DFT results

compound; symmetry; functional; mean atomic volume [Å³ per atom]
TaGaF3; Pm-3m, no. 221; SevenNet-l3i5 (machine-learned potential); 16.0